Formula & Space group & Case & Functional & Result \\
\hline
ordered Sr$_{0.6}$Ca$_{0.4}$O & C2/m, monoclinic & barium dopant on a strontium site (BaSr) (site 2 of 2), 1 in every 9 substituted & LDA & a 11.60 Å; unit-cell edge length b 3.508 Å; c-axis length 8.637 Å; average nearest-neighbor distance at the 6-coordinate dopant site 2.606 Å; relative change in volume per atom 1.881 % \\
Hf2N2S & P63/mmc & C substituting for N, 1 in 12 & MACE-MPA-0 (machine-learned potential) & substitution energy E$_{sub}$ 2.92 eV \\
La$_{2}$O$_{2}$Te & I4/mmm, tetragonal & (101)-oriented surface, 11.8-Å-thick slab & HSE06 & conduction band minimum below the vacuum level 1.07 eV \\
β-Si3N4 & P63/m & (0001) surface, 5.8 Å film & HSE06@PBE & ionization energy 7.08 eV \\